DFT-r2SCAN predicts that B1 N1(331) (F-43m, No. 216) (remark: may be polar) has a surface formation energy of 4.0 J m-2. RPBE predicts that the (112) surface of LaNi2GeAs (P4/nmm) has an E<sub>ad</sub> of H using RPBE of -0.43 eV, an E<sub>ads</sub> of CH<sub>3</sub> (RPBE) of 0.70 eV and a RPBE adsorption energy difference ΔE_H − ΔE_CH<sub>3</sub> of -1.14 eV.